Simulation summary

C14 WBe2 (space group P63/mmc), ion: Be, by: vacancy; the learned potential PET-MAD (on structures that it relaxed and DFT didn't); Be vacancy migration barrier from a machine-learned potential 1.22 eV; 3D percolation barrier for beryllium vacancy hopping, computed with a machine-learning force field (MLFF) 1.22 eV